Calculated properties

At the PET-OMat-S (machine-learned potential) level, intermetallic V6NiBi2 (space group #189) (in the unit cell of Ti6NiBi2) shows an elastic stiffness constant C44 of 17.56 GPa, a Poisson's ratio from the Hill-averaged bulk and shear moduli of 0.316, a polycrystalline longitudinal sound velocity of 3.450 km/s, an aggregate shear-wave velocity VS of 1.791 km/s and a θD from elastic constants of 225.3 K.

According to MACE-MPA-0 (machine-learned potential), intermetallic TaTi5Fe4Cu2 (space group #139) has an elastic stiffness constant C44 of 66.19 GPa, a Poisson's ratio from the Hill-averaged bulk and shear moduli of 0.329, a polycrystalline longitudinal sound velocity of 5.441 km/s, an aggregate shear-wave velocity VS of 2.749 km/s and a θD from elastic constants of 383.7 K.

According to PET-OMAD-S+D3(BJ) (machine-learned potential), BrOY (space group #166) has an elastic stiffness constant C44 of 12.57 GPa and a Poisson's ratio from the Hill-averaged bulk and shear moduli of 0.296.

At the PET-OMat-S+D3(BJ) (machine-learned potential) level, Ca4ClIP2 (space group #166) shows an elastic stiffness constant C44 of 23.83 GPa, a Poisson's ratio from the Hill-averaged bulk and shear moduli of 0.230, a polycrystalline longitudinal sound velocity of 4.921 km/s, an aggregate shear-wave velocity VS of 2.913 km/s and a θD from elastic constants of 322.3 K.